{"formula": "Ga in place of one Si atom 4.5 Å below the Si-terminated hexagonal MoSi2(10-11) surface", "xc": "rev-vdW-DF2", "remark": "this method missed its lab check on pure metals", "substitution energy (Ga taken from gaseous GaH3 minus 3/2 H2, Si returned to solid Si) [eV]": -1.00}
{"formula": "first transition state in the aqueous cleavage of the Ta-N bond of TaO(OH)2-NHTaO(OH)2 (a cluster model of the oxidised surface of a nitride of Ta) by H3PO4", "case": "3 further explicit waters, etchant at 1 mol/L, a path on which the metal first binds the new group; at this point: Ta-O forms", "xc": "ωB97M-V/SMD//B3LYP-D4", "Ta-N Wiberg bond order (bond to the leaving group)": 0.47, "intrinsic atomic orbital charge on the central Ta [e]": 1.95, "intrinsic atomic orbital charge on the leaving N [e]": -0.95, "Ta-O Wiberg bond order (forming bond)": 0.04}
{"formula": "unsupported 10-cation-layer HfO2 (110) slab cleaved from the monoclinic P21/c phase", "case": "bare", "xc": "r²SCAN+rVV10", "remark": "not checked against measurements", "mean cation Bader charge in cation layer 1 (counted from the surface, mean of both faces) [e]": 2.58, "mean cation Bader charge in cation layer 2 (counted from the surface, mean of both faces) [e]": 2.63, "mean cation Bader charge in cation layer 3 (counted from the surface, mean of both faces) [e]": 2.65, "mean cation Bader charge in cation layer 4 (counted from the surface, mean of both faces) [e]": 2.65, "mean cation Bader charge in cation layer 5 (counted from the surface, mean of both faces) [e]": 2.65}
{"formula": "an isolated pair of neutral Ru and Pb atoms", "case": "lowest electronic state found, relative to the separate atoms", "xc": "scalar-relativistic ωB97M-V", "remark": "not checked against measurements; lacks spin-orbit coupling, which matters here", "interaction energy (1.8 Å apart) [eV]": 7.961, "interaction energy (2 Å apart) [eV]": 1.477, "interaction energy (2.2 Å apart) [eV]": -1.021, "interaction energy (2.4 Å apart) [eV]": -1.849}
{"formula": "unsupported 5-cation-layer Hf0.5Zr0.5O2 (-111) slab cleaved from the monoclinic P21/c phase", "case": "Hf and Zr in alternate planes, at -3% biaxial strain, bare", "xc": "LDA on r²SCAN+rVV10 geometries", "remark": "not checked against measurements", "surface energy (mean of both faces, relative to the equally strained crystal) [J/m2]": 1.24, "energy relative to the bulk monoclinic (P21/c) phase without strain [meV per cation]": 359.1, "energy of the equally strained crystal that it was cut from relative to the bulk monoclinic (P21/c) phase without strain [meV per cation]": 38.7, "magnitude of the difference between its faces' vacuum levels [eV]": 0.07}
{"formula": "the reaction HI* + O* → OH* + I* on Ru(0001) precovered with 11.8 O per nm²", "case": "1.02 nm² cell", "xc": "rev-vdW-DF2", "I-H distance in the transition state (breaking bond) [Å]": 1.71, "H-O distance in the transition state (forming bond) [Å]": 1.57, "magnitude of the transition state's imaginary frequency (rigid slab) [cm-1]": 114, "net Bader charge on the adsorbate in the transition state [e]": -0.58, "zero-point correction to the forward barrier [eV]": -0.04}
{"formula": "one extra H2O molecule (intact or dissociated into two OH groups) in amorphous In-Ga-Zn-O (In:Ga:Zn = 2:1:3)", "case": "at a site beside a void where it rests at charge 0 as two hydroxyls, with O bonded to Zn at 2.01 Å, In at 2.18 Å, In at 2.30 Å, and O bonded to Zn at 1.92 Å, In at 2.13 Å", "xc": "HISS", "remark": "a learned potential made the glass; not checked against measurements, and a related check on crystals missed; one site in one model", "energy as two hydroxyls less that as the whole molecule [eV]": -0.95}
{"formula": "gaseous Y(vinyl)Cl2", "case": "name: dichloro(vinyl)yttrium", "xc": "binary-encounter-Bethe (BEB) theory on Hartree-Fock orbitals with an ωB97M-V threshold", "remark": "not checked against measurements; Hartree-Fock's electronic state may differ from DFT's", "total electron-impact ionization cross section at 70 eV [Å²]": 15.0, "total electron-impact ionization cross section at 100 eV [Å²]": 14.4, "total electron-impact ionization cross section at 200 eV [Å²]": 11.2, "total electron-impact ionization cross section at 500 eV [Å²]": 6.49, "total electron-impact ionization cross section at 1000 eV [Å²]": 3.91}